Computed values

- Y₂ScZrO (No. 123): r2SCAN Y 4d electron count per atom (filled states) 2.2, barycentre of the filled part of the Y 4d band referenced to the Fermi energy -1.28 eV, Sc 3d electron count per atom (filled states) 1.6, barycentre of the filled part of the Sc 3d band referenced to the Fermi energy -0.79 eV, Zr 4d electron count per atom (filled states) 2.9, barycentre of the filled part of the Zr 4d band referenced to the Fermi energy -1.41 eV
- Rh₂InP (No. 59): r2SCAN rigidity modulus 67.5 GPa, tensile modulus 177 GPa, Poisson's ratio 0.31, density 8.93 g/cc, bulk modulus of elasticity 158 GPa, universal anisotropy index (5G_V/GR + KV/KR − 6) 0.57
- Sn6Br5Cl7 (Amm2): r2SCAN+rVV10 dNN(Sn–Cl) 2.59 Å, dNN(Sn–Br) 2.81 Å
- W₃MoCr₄ (No. 123): r2SCAN DOS at EF 0.47 per eV per atom
- YCu2Al (P63/mmc): r2SCAN average volume of yttrium atoms by Bader partitioning 15.4 Å3, average volume of copper atoms by Bader partitioning 20.4 Å3, average volume of aluminum atoms by Bader partitioning 12.9 Å3
- C₁₄H₁₂ClIN₂O₃ (No. 2): r2SCAN+rVV10 dNN(H–N) 1.03 Å, dNN(H–O) 1.04 Å, dNN(C–H) 1.08 Å, dNN(C–O) 1.22 Å, dNN(C–N) 1.33 Å, shortest C–C distance 1.38 Å
- CaV(PO4)2 (C2/m): r2SCAN+U V 3d electron count per atom (filled states) 2.9, band center ε_3d − E_VBM of occupied V states -3.33 eV, P 3p electron count per atom (filled states) 1.0, band center ε_3p − E_VBM of occupied P states -5.58 eV, O 2p electron count per atom (filled states) 5.0, band center ε_2p − E_VBM of occupied O states -3.40 eV
- CaNiZn2 (Cmcm): r2SCAN resistivity–mean free path product along the worst axis 25.9 ×10⁻¹⁶ Ω m²
- V₅Ge (No. 65): r2SCAN plasma frequency ωp 3.01 eV, RMS Fermi velocity 2.32 ×10⁵ m/s, product of resistivity and mean free path 13.6 ×10⁻¹⁶ Ω m², minimum plasma frequency 2.80 eV, max. plasma freq. 3.23 eV, resistivity–mean free path product along the best axis 12.4 ×10⁻¹⁶ Ω m²
- Na₃HfV₂S₆ (No. 12): r2SCAN calculated smallest direct band-gap energy Eg,dir 0.51 eV, calculated band gap in the presence of spin-orbit coupling 0.44 eV
- Fr₂PdBi₂ (No. 63): r2SCAN+rVV10 calculated VBM–CBM gap 0.66 eV
- Ba₃InHf₂O₉ (No. 164): r2SCAN cell volume per atom 14.9 Å³/atom
- FrLiHgPo₂ (No. 67): r2SCAN+rVV10 E_f -0.71 eV/atom
- YPdIn2 (Cmcm): r2SCAN dNN(Pd–In) 2.75 Å, dNN(Y–Pd) 2.99 Å
- C12H10N2S2 (P21): r2SCAN+rVV10 dNN(C–H) 1.08 Å, dNN(C–N) 1.29 Å, shortest C–C distance 1.37 Å, dNN(C–S) 1.71 Å
- Au₃(AsF₆)₂F₆ (No. 14): r2SCAN+rVV10 cell volume per atom 13.4 Å³/atom